First-principles data

Formula  System  Theory  Remark  Result
3C-SiC (F-43m) at a substitutional Pb doping level of 7.6×10²⁰/cm³ (1.56% of C sites)  periodic array of neutral dopants, at the undoped r2SCAN lattice, no spin-orbit coupling  HSE06 on r2SCAN geometries  not checked against measurements  energy shift on doping of the lowest component of the split conduction band minimum -0.225 eV; spectral weight of the lowest sublevel of the split CBM 32 %; shift of the second-lowest split CBM level upon doping 0.062 eV; spectral weight of the second-lowest level of the split conduction band edge 65 %
a-In-Ga-O (cation ratio In:Ga = 2:1)  O atom (bonded to 3 In; 2.07 Å from the defect) at an O vacancy holding two H (charge +2; as one H on metal and a hydroxyl; the missing O was bonded to 4 In; nearest metals In at 2.1 Å, In at 2.2 Å, In at 2.5 Å, In at 2.6 Å and Ga at 3.6 Å)  DFT-r2SCAN  such values missed their lab check; a learned potential made the glass  ¹⁷O QCC (C_Q) 5.92 MHz; quadrupolar asymmetry parameter ηQ 0.26